Calculated properties

In₅AlAs₃Bi₃ [P3m1] | DFT (PBEsol) | lowest optical phonon frequency at Γ (imaginary shown as negative): 17.92 cm-1
FeVF₆ [R-3], (0001) in-plane biaxial strain of -1% | DFT (PBEsol) | V/N: 13.5 A^3/atom
In2Ga3Sb3As2 [R3m] | HSE06 hybrid DFT | V/N: 28.8 A^3/atom
Ti₂Ta₂GeSi [P4mm] | HSE06 hybrid DFT | mean density of states in a window of roughly ±0.2 eV centred on E_F: 0.412 states/eV per atom
Ga₂MoTa₃C₂ [P3m1] | MACE-MPA-0 (machine-learned potential) | V/N: 14.2 A^3/atom
ScCu4Cd [F-43m] | PET-OMAD-S (machine-learned potential) | longitudinal sound velocity v_l (polycrystalline): 4.948 km s⁻¹ | speed of sound (shear waves, polycrystal): 2.740 km s⁻¹ | elastic Debye temperature θ_D: 377.2 K
AlGaCdSTeSe₂ [P1] | DFT (PBEsol) | ε(0): 10.3
ZnBa₂O₂Br₂ [C2/m] | HSE06 hybrid DFT | calculated VBM–CBM gap: 5.19 eV
CaBa₂S₃ [Immm], constrained to the Ba₂SrS₃ lattice | WC | calculated VBM–CBM gap: 2.02 eV
Pb₂Ge₂SeSTe₂ [Pm] | N12 (remark: doubtful) | directional harmonic mean hole mass ⟨1/m_h*⟩⁻¹: 0.330 mₑ
Rb3Cr3Te5S [Cm] | HSE06 hybrid DFT | heat of formation: -0.83 eV per atom
Sn₃S₄Se₂ [C2/m], ε_[010] = -3%, uniaxial | rVV10 | strain-induced change in total energy: 6.983 meV/atom | uniaxial stress (+ tensile, − compressive): -3.080 GPa
Cd₃Hg₂S₄Se [R3m], (0001) in-plane biaxial strain of +3% | DFT (PBEsol) | V/N: 26.4 A^3/atom
Ga₂Sc₂Y₃N₇ [I4/mmm] | HSE06 hybrid DFT | calculated VBM–CBM gap: 1.21 eV
HfScP₂ [P4/mmm] | SevenNet-0 (machine-learned potential) | bulk modulus B: 125 GPa
3R-tungsten disulfide, pressurized to 1.5 GPa | r2SCAN+D3(BJ) | a-axis lattice constant: 3.160 Å | unit-cell parameter c: 18.15 Å | mass density: 7.872 g/cm3 | avg. NN distance r_NN: 2.400 Å | minimum distance from S to its nearest neighbors: 2.400 Å | maximum first-shell S–neighbour separation r_max: 2.401 Å [experimental value: WS2 (3R, R3m) at ambient pressure: a = 3.16, c = 18.45 Å, density 7.73 g/cm³]